Simulation summary

When interstitial B near the interface of HfO2/SiO2 on Si(001) (model 2) (0.0 Å into the amorphous SiO2 from interface 3, the second interface of SiO2 with HfO2, bonded to 2 O at charge +3, bonded to 2 Hf + 1 O at charge -1, Fermi level at the VBM of Si, against α-rhombohedral B) is calculated with r²SCAN (remark: one site in one model; not converged with the cell's size; its depth differs with its charge; not checked against measurements), the E$_{f}$ (q = +2) is 2.21 eV.
We ran optB86b-vdW on r2SCAN geometries on the Va$_{\mathrm{Ru}}^{×}$ defect in cubic RuSi [Pm-3m] (chemical-potential range limited by precipitation of the pure elements or by vacancies forming spontaneously, without other compounds as competing phases) (remark: not checked against measurements) and found that its energy of formation at Ru-rich chemical potentials is 1.31 eV and its energy of formation at Si-rich chemical potentials is 0.71 eV.
We ran r²SCAN on C on Si's site near the interface of SiO2 on 4H-SiC(1-100) (0.3 Å into the amorphous SiO2 from interface 1, at a site bonded to 1 C + 3 O, Fermi level at the VBM of 4H-SiC, against graphite and Si) (remark: one site in one model; not checked against measurements) and found that its E$_{f}$ (q = +1) is 6.18 eV and its E$_{f}$ (q = 0) is 5.38 eV.
When the Va$_{\mathrm{Ir}}^{×}$ defect in cubic IrAl [Pm-3m] is calculated with r²SCAN (remark: not checked against measurements; the ideal crystal is unstable in this method), the formation energy referenced to bulk Ir is 0.61 eV.
When atomic Si adsorbed on Si-terminated NiSi2(111) precovered with 15.6 Si per nm² (1.15 nm² cell) is calculated with rev-vdW-DF2 (remark: this method missed its lab check on clean surfaces; the surface itself rearranges), the E$_{f}$ (vs. SiH$_{4}$(g), H$_{2}$(g)) is 0.73 eV and the change in E$_{ads}$ with respect to the pristine surface (positive = less strongly bound) is 0.86 eV.
We ran RPBE//rev-vdW-DF2 on Co(CH$_{2}$CHCH)(ads) on CoSi$_{2}$(110) with Co/Si termination (remark: the same calculation in rev-vdW-DF2 missed its lab check; some starts fell apart, so it may be short-lived) and found that its E$_{f}$ [reference phases: Co(s), CH$_{4}$(g), H$_{2}$(g)] is 2.82 eV.
We ran r²SCAN on gallium on the arsenic site near the interface of Al$_{2}$O$_{3}$ on cation-terminated In$_{0.5}$Ga$_{0.5}$As(001) (7.9 Å into the In0.5Ga0.5As from interface 2, the lower cation-terminated (001) face of In0.5Ga0.5As against Al2O3, at a site bonded to 2 Ga + 2 In, Fermi level at the VBM of In0.5Ga0.5As, against α-Ga and grey As) (remark: one site in one model; not checked against measurements) and found that its E$_{f}$ (q = +1) is 2.35 eV, its E$_{f}$ (q = 0) is 2.14 eV, its E$_{f}$ (q = -1) is 2.34 eV and its E$_{f}$ (q = -2) is 2.90 eV.
When SiH2CH3 adsorbed on Ni-terminated δ-Ni2Si(100) (axes b < a < c) precovered with 22.9 Ni per nm² (1.05 nm² cell) is calculated with r2SCAN+rVV10//rev-vdW-DF2 (remark: the same calculation in rev-vdW-DF2 missed its lab check on clean surfaces; may include the slab's own magnetism), the formation energy w.r.t. CH$_{4}$(g) + SiH$_{4}$(g) + H$_{2}$(g) is -2.23 eV and the change in E$_{ads}$ with respect to the pristine surface (positive = less strongly bound) is -0.18 eV.
When O_i in a-In-Ga-Zn-O (In:Ga:Zn = 5:1:6) (at a site where it rests at charge 0 as a peroxide ion, with O bonded to In at 2.17 Å, Zn at 2.21 Å, In at 2.55 Å, and O bonded to In at 2.13 Å, In at 2.38 Å, In at 2.41 Å, Fermi level at the conduction band minimum, against ½O2) is calculated with HSE06 (relaxed in HSE06) (remark: a learned potential made the glass; not checked against measurements, and a related check on crystals missed; one site in one model; a lower form of another sort isn't counted), the E$_{f}$ (q = -1) is 0.21 eV.
We ran r2SCAN+rVV10//rev-vdW-DF2 on adsorbed CF$_{2}$C(O)O on Ir(100) (remark: the same calculation in rev-vdW-DF2 missed its lab check) and found that its formation energy referenced to gas-phase H$_{2}$O, CH$_{4}$, HF and H$_{2}$ is 3.69 eV.
We ran optB88-vdW//rev-vdW-DF2 on adsorbed (CH$_{3}$)$_{3}$CN on the Al-terminated (110) surface of Al$_{3}$Ta at a preadsorbed Al coverage of 17.2 atoms nm⁻² (surface cell area 1.4 nm²) (remark: the same calculation in rev-vdW-DF2 missed its lab check on clean surfaces) and found that its formation energy w.r.t. CH$_{4}$(g) + NH$_{3}$(g) + H$_{2}$(g) is 1.00 eV and its change in E$_{ads}$ with respect to the pristine surface (positive = less strongly bound) is -0.38 eV.
When W_Ga near the a-HfO$_{2}$/a-InGa$_{3}$Zn$_{2}$O$_{8}$ interface (0.9 Å into the amorphous InGa3Zn2O8 from interface 2, at a site bonded to 4 O, Fermi level at the VBM of amorphous InGa3Zn2O8, against bcc W and α-Ga) is calculated with r²SCAN (remark: one site in one model; includes a wider rearrangement of the stack; not checked against measurements), the E$_{f}$ (q = +2) is -2.53 eV.
When interstitial O near the interface of SiO2 on the polar faces of GaN (5.1 Å into the GaN from interface 2, the N face, (000-1), of GaN against SiO2, bonded to 4 Ga at charge +2, bonded to 3 Ga at charge -2, Fermi level at the VBM of GaN, against O2 molecules) is calculated with HISS (remark: one site in one model; not checked against measurements), the E$_{f}$ (q = 0) is 1.67 eV, the E$_{f}$ (q = -1) is 5.60 eV and the E$_{f}$ (q = -2) is 8.30 eV.
When SiH$_{2}$Cl adsorbed on the W-precovered (18.5 nm⁻²), Si-terminated (112) surface of tetragonal WSi$_{2}$ (surface cell area 1.24 nm²) is calculated with optB88-vdW//rev-vdW-DF2 (remark: the same calculation in rev-vdW-DF2 missed its lab check on clean surfaces; an adsorbed state may be short-lived; the layer is metastable), the formation energy w.r.t. SiH$_{4}$(g) + HCl(g) + H$_{2}$(g) is -3.76 eV and the change in E$_{ads}$ with respect to the pristine surface (positive = less strongly bound) is -2.00 eV.
When SiH3SiH2SiH2 adsorbed on Si-terminated tetragonal MoSi2(112) precovered with 3.6 (Cp) per nm² (surface cell area 1.65 nm²) is calculated with rev-vdW-DF2 (remark: this method missed its lab check on clean surfaces; the layer rearranges into a higher form than its reference, and a lower one may exist; the search may have missed a lower arrangement of the layer), the E$_{f}$ (vs. SiH$_{4}$(g), H$_{2}$(g)) is -0.07 eV.
We ran optB88-vdW//rev-vdW-DF2 on atomic H adsorbed on Al-terminated θ-CuAl2(001) precovered with 10.9 H per nm² (1.83 nm² cell) (remark: the same calculation in rev-vdW-DF2 missed its lab check on clean surfaces) and found that its formation energy with H$_{2}$(g) as the reference state is 0.04 eV.